DFT results

We ran PET-MAD-S 1.6 (machine-learned potential) on MgSnN2 (space group I-42d) and found that its shear modulus (Hill average) is 67.19 GPa, its Young's modulus (Hill average) is 172.1 GPa, its elastic constant C11 is 175.7 GPa, its elastic constant C12 is 101.8 GPa, its elastic constant C13 is 109.9 GPa and its elastic constant C33 is 183.8 GPa.